Formula & Symmetry & System & Functional & Result \\
\hline
YbMgGe & Pnma & neutral Mg-on-Ge antisite, 24-atom cell & AM05 & density of states N(E) averaged over approximately E$_{F}$ ± 0.4 eV 0.327 states/eV per atom \\
Sn$_{5}$Ag & Fmmm & neutral tin vacancy (13-fold site), 24-atom simulation cell & PBEsol & density of states N(E) averaged over approximately E$_{F}$ ± 0.4 eV 0.462 states/eV per atom \\
Ni$_{2}$ZrSi$_{2}$ & I4/mmm & copper dopant on a nickel site, on 1 of 10 sublattice sites & PBEsol & density of states N(E) averaged over approximately E$_{F}$ ± 0.4 eV 0.548 states/eV per atom \\
Pt$_{9}$CrNb$_{2}$ & P4/mmm & - & r2SCAN & density of states N(E) averaged over approximately E$_{F}$ ± 0.4 eV 0.508 states/eV per atom; spin polarization P close to the Fermi level 31.57 %; largest local magnetic moment (spin contribution) 3.667 μB \\